First-principles data

FeCoNi (space group P3m1)
functional: PET-OMat-S (machine-learned potential)
mean atomic volume: 11.1 Å^3/atom

Fe3La4MnSi4 (space group I-42m)
functional: PET-OMat-S (machine-learned potential)
E_form: -0.56 eV atom⁻¹